DFT results

We ran r²SCAN on rock-salt MgSe (Fm-3m) and found that its temperature derivative of the conduction band minimum energy at 300 K without thermal expansion is -0.03 meV/K, its ZPR_c at fixed lattice constants is -37 meV and its conduction band edge shift at 300 K (fixed lattice) is -35 meV.
When chalcopyrite AgInS2 (I-42d) is calculated with r²SCAN, the VBM shift per unit temperature at 300 K excluding lattice expansion is -0.03 meV/K, the VBM ZPR (fixed lattice) is 33 meV and the valence band edge shift at 300 K (fixed lattice) is 11 meV.
We ran r²SCAN on ordered In0.25Al0.75Sb (P-43m) and found that its temperature derivative of the conduction band minimum energy at 300 K without thermal expansion is -0.18 meV/K, its ZPR_c at fixed lattice constants is -21 meV and its conduction band edge shift at 300 K (fixed lattice) is -62 meV.
When ordered AlSb0.25As0.75 (P-43m) is calculated with r²SCAN, the VBM shift per unit temperature at 300 K excluding lattice expansion is 0.20 meV/K, the VBM ZPR (fixed lattice) is 37 meV and the valence band edge shift at 300 K (fixed lattice) is 78 meV.
We ran r²SCAN on Ag2Al2Te3Se (C2) and found that its VBM shift per unit temperature at 300 K excluding lattice expansion is 0.01 meV/K, its VBM ZPR (fixed lattice) is 21 meV and its valence band edge shift at 300 K (fixed lattice) is 16 meV.
We ran r²SCAN on delafossite CuScO2 (R-3m) and found that its temperature derivative of the conduction band minimum energy at 300 K without thermal expansion is -0.23 meV/K, its ZPR_c at fixed lattice constants is -113 meV and its conduction band edge shift at 300 K (fixed lattice) is -153 meV.
When ordered CdTe0.75Se0.25 (Pmm2) is calculated with r²SCAN, the temperature derivative of the conduction band minimum energy at 300 K without thermal expansion is -0.13 meV/K, the ZPR_c at fixed lattice constants is -14 meV and the conduction band edge shift at 300 K (fixed lattice) is -48 meV.
When cubic strontium fluoride (Fm-3m) is calculated with r²SCAN, the temperature derivative of the conduction band minimum energy at 300 K without thermal expansion is -0.47 meV/K, the ZPR_c at fixed lattice constants is -217 meV and the conduction band edge shift at 300 K (fixed lattice) is -292 meV.
When 1T-hafnium disulphide (P-3m1) is calculated with r²SCAN, the temperature derivative of the conduction band minimum energy at 300 K without thermal expansion is -0.12 meV/K, the ZPR_c at fixed lattice constants is -51 meV and the conduction band edge shift at 300 K (fixed lattice) is -68 meV.
We ran r²SCAN on ordered LiTa0.5Nb0.5O3 (R3) and found that its VBM shift per unit temperature at 300 K excluding lattice expansion is 0.48 meV/K, its VBM ZPR (fixed lattice) is 314 meV and its valence band edge shift at 300 K (fixed lattice) is 396 meV.
We ran r²SCAN on ordered In0.25Ga0.75As (P-43m) and found that its VBM shift per unit temperature at 300 K excluding lattice expansion is 0.13 meV/K, its VBM ZPR (fixed lattice) is 19 meV and its valence band edge shift at 300 K (fixed lattice) is 47 meV.
When CuGaTeSe (Cc) is calculated with r²SCAN, the temperature derivative of the conduction band minimum energy at 300 K without thermal expansion is -0.15 meV/K, the ZPR_c at fixed lattice constants is -15 meV and the conduction band edge shift at 300 K (fixed lattice) is -50 meV.
When ZnAlON (Pmc21) is calculated with r²SCAN, the temperature derivative of the conduction band minimum energy at 300 K without thermal expansion is -0.19 meV/K, the ZPR_c at fixed lattice constants is -120 meV and the conduction band edge shift at 300 K (fixed lattice) is -150 meV.
When zircon-type lutetium orthovanadate is calculated with r²SCAN, the VBM shift per unit temperature at 300 K excluding lattice expansion is 0.48 meV/K, the VBM ZPR (fixed lattice) is 278 meV and the valence band edge shift at 300 K (fixed lattice) is 367 meV.
When chalcopyrite GaSb0.5As0.5 is calculated with r²SCAN, the VBM shift per unit temperature at 300 K excluding lattice expansion is 0.12 meV/K, the VBM ZPR (fixed lattice) is 15 meV and the valence band edge shift at 300 K (fixed lattice) is 41 meV.
When Zn8Se7S (F-43m) is calculated with r²SCAN, the VBM shift per unit temperature at 300 K excluding lattice expansion is 0.16 meV/K, the VBM ZPR (fixed lattice) is 38 meV and the valence band edge shift at 300 K (fixed lattice) is 71 meV.
We ran r²SCAN on Mg2FeH6 (Fm-3m) and found that its temperature derivative of the conduction band minimum energy at 300 K without thermal expansion is -0.12 meV/K, its ZPR_c at fixed lattice constants is -132 meV and its conduction band edge shift at 300 K (fixed lattice) is -150 meV.
When B6P (boron subphosphide) (R-3m) is calculated with r²SCAN, the VBM shift per unit temperature at 300 K excluding lattice expansion is 0.09 meV/K, the VBM ZPR (fixed lattice) is 79 meV and the valence band edge shift at 300 K (fixed lattice) is 89 meV.
We ran r²SCAN on GaAlSb2 (R3m) and found that its VBM shift per unit temperature at 300 K excluding lattice expansion is 0.15 meV/K, its VBM ZPR (fixed lattice) is 19 meV and its valence band edge shift at 300 K (fixed lattice) is 53 meV.
We ran r²SCAN on ordered Cd0.125Zn0.875Se (F-43m) and found that its VBM shift per unit temperature at 300 K excluding lattice expansion is 0.16 meV/K, its VBM ZPR (fixed lattice) is 37 meV and its valence band edge shift at 300 K (fixed lattice) is 71 meV.
When Mg2(BO3)F (Pnma) is calculated with r²SCAN, the VBM shift per unit temperature at 300 K excluding lattice expansion is 0.60 meV/K, the VBM ZPR (fixed lattice) is 760 meV and the valence band edge shift at 300 K (fixed lattice) is 856 meV.
When ordered Mg0.5Cd0.5Te (Pmn2_1) is calculated with r²SCAN, the temperature derivative of the conduction band minimum energy at 300 K without thermal expansion is -0.28 meV/K, the ZPR_c at fixed lattice constants is -25 meV and the conduction band edge shift at 300 K (fixed lattice) is -96 meV.
When Ba3(BO3)As (P6_3/mmc) is calculated with r²SCAN, the VBM shift per unit temperature at 300 K excluding lattice expansion is 0.25 meV/K, the VBM ZPR (fixed lattice) is 96 meV and the valence band edge shift at 300 K (fixed lattice) is 145 meV.
We ran r²SCAN on ordered In0.5Al0.5Sb (I-42d) and found that its VBM shift per unit temperature at 300 K excluding lattice expansion is 0.15 meV/K, its VBM ZPR (fixed lattice) is 17 meV and its valence band edge shift at 300 K (fixed lattice) is 52 meV.
We ran r²SCAN on FeSi4P4 (P1) and found that its VBM shift per unit temperature at 300 K excluding lattice expansion is 0.11 meV/K, its VBM ZPR (fixed lattice) is 36 meV and its valence band edge shift at 300 K (fixed lattice) is 52 meV.
When K3SbS4 (potassium thioantimonate) (Cmc2_1) is calculated with r²SCAN, the temperature derivative of the conduction band minimum energy at 300 K without thermal expansion is -0.92 meV/K, the ZPR_c at fixed lattice constants is -196 meV and the conduction band edge shift at 300 K (fixed lattice) is -372 meV.
When CsMgAs (P4/nmm) is calculated with r²SCAN, the VBM shift per unit temperature at 300 K excluding lattice expansion is 0.22 meV/K, the VBM ZPR (fixed lattice) is 49 meV and the valence band edge shift at 300 K (fixed lattice) is 92 meV.
When Fr2PdCl6 (Fm-3m) is calculated with r²SCAN, the VBM shift per unit temperature at 300 K excluding lattice expansion is 0.71 meV/K, the VBM ZPR (fixed lattice) is 93 meV and the valence band edge shift at 300 K (fixed lattice) is 265 meV.
We ran r²SCAN on wolframite-type gallium tantalate and found that its temperature derivative of the conduction band minimum energy at 300 K without thermal expansion is -0.18 meV/K, its ZPR_c at fixed lattice constants is -200 meV and its conduction band edge shift at 300 K (fixed lattice) is -226 meV.
We ran r²SCAN on chalcopyrite In0.5Al0.5As and found that its temperature derivative of the conduction band minimum energy at 300 K without thermal expansion is -0.15 meV/K, its ZPR_c at fixed lattice constants is -19 meV and its conduction band edge shift at 300 K (fixed lattice) is -54 meV.
We ran r²SCAN on ordered AgGa0.5Al0.5Se2 (I-4) and found that its VBM shift per unit temperature at 300 K excluding lattice expansion is 0.01 meV/K, its VBM ZPR (fixed lattice) is 29 meV and its valence band edge shift at 300 K (fixed lattice) is 19 meV.
When YInO3 (P63cm) is calculated with r²SCAN, the VBM shift per unit temperature at 300 K excluding lattice expansion is 0.35 meV/K, the VBM ZPR (fixed lattice) is 248 meV and the valence band edge shift at 300 K (fixed lattice) is 302 meV.